First-principles data

We ran AM05 on orthorhombic MnS2 (Pnnm) (uniaxial strain ε = +1.5% along [100]) (remark: doubtful) and found that its DOS near EF (about ±0.2 eV) is 0.277 states/eV per atom.

When tetragonal SrPbHf2O6 (P4/mmm) is calculated with DFT (LDA) (remark: doubtful), the direction-averaged hole mass mh (harmonic mean) is 1.508 m_0.